L12 Pt$_3$Sn (Pm$\bar{3}$m), Ge$_{\mathrm{Pt}}$, 1 of 24 replaced
functional: HSE03
density of states within about 0.4 eV of the Fermi level: 0.324 states/eV per atom

SiC$_3$N$_4$ (Pm)
functional: PET-MAD-S 1.6 (machine-learned potential)
bulk modulus: 265 GPa

Ga$_6$As$_5$Sb (Pm), Al$_{\mathrm{Ga}}$ (site 2 of 6), 1 of 24 replaced
functional: PBEsol
substitution energy: -0.21 eV

Ni$_5$ZnAl$_2$ (Cmmm), neutral V$_{\mathrm{Zn}}$, supercell of 32 atoms
functional: r²SCAN
mean outward shift of the defect site's first shell of neighbours: -0.056 Å
largest shift of a host atom: 0.099 Å